crystal & symmetry & case & theory & remark & result \\
\hline
ScRuSi & Pnma & - & RPBE + Boltzmann transport & the same calculation in r2SCAN missed its lab check; the mean free path is too short for Boltzmann transport to be reliable & phonon-limited resistivity at 673 K (along a) 323 μΩ cm; phonon-limited resistivity at 673 K (along b) 104 μΩ cm; phonon-limited resistivity at 673 K (along c) 184 μΩ cm; phonon-limited resistivity at 673 K (averaged over directions) 165 μΩ cm \\
rhodium & Fm$\bar{3}$m & open [11$\bar{2}$] step on the (111) surface, unreconstructed, one layer high, from the vicinal (354) surface with terraces 10.7 Å wide & GGA-PBEsol & the same calculation in r2SCAN+rVV10 missed its lab check & step formation energy per period 1082 meV; step formation energy per length 234.1 meV/Å \\
HfSiO$_{4}$ in the amorphous state & - & one triplet O2 molecule, at one cell's bottleneck, in a ring of 4 Hf, 2 Si and 6 O atoms, centred 1.99 Å from the nearest atom of the undisturbed glass, closest contact O to O 2.45 Å & r2SCAN+rVV10 & not checked against measurements; a learned potential made the glass; the search can miss sites where the gas takes an electron or reacts & barrier to permeation (highest point of the easiest path through the glass, relative to the free gas) 0.90 eV; barrier to diffusion (highest point of the easiest path through the glass, relative to the lowest site) 1.31 eV; zero-point correction to the barrier to permeation 0.05 eV \\
perovskite phase of SmScO$_{3}$ & - & stress-free, space group Pnma, pseudocubic axes a ≤ b ≤ c & LDA & the same calculation in PBEsol on the r2SCAN+rVV10 structure missed its lab check & optical permittivity along a 4.74; optical permittivity along b 5.00; optical permittivity along c 5.00 \\
O-site Cl dopant in amorphous InGaZnO (In/Ga/Zn = 1/4/1) & - & at an O site originally bonded to Ga at 1.90 Å, Ga at 1.90 Å, Ga at 1.92 Å & HISS & a learned potential made the glass; not checked against measurements; one site in one model; may include the glass's own relaxation; includes a lasting rearrangement of the glass & transition level below conduction band (+1/-1) -0.04 eV \\
N at the coincidence interface of Ir(111) with N-terminated wurtzite AlN(000-1) & - & one solute atom per 0.77 nm², matched at 4:3 surface cells, rotated by 30°, AlN strained by 1% and 1% & r²SCAN & not checked against measurements; an idealized interface, with no sites tried inside the AlN; includes a transfer of charge that parted faces wouldn't have & free-surface segregation energy from an interstitial site in bulk Ir (negative if bound) (solute on the AlN fracture surface) -2.74 eV \\
aqueous [MnCl2(H2O)4] & - & octahedral, sextet & B3LYP-D4/C-PCM with no outer waters & - & highest harmonic wavenumber 3830 cm-1 \\
pair of neutral Re and Pb atoms in vacuum & - & lowest electronic state found, head-on collision, by centre-of-mass energy & scalar-relativistic Hartree-Fock & not checked against measurements; lacks spin-orbit coupling, which matters here & distance of closest approach (at 1 eV) 2.303 Å; distance of closest approach (at 3 eV) 2.155 Å; distance of closest approach (at 10 eV) 1.902 Å; distance of closest approach (at 30 eV) 1.629 Å; distance of closest approach (at 100 eV) 1.312 Å \\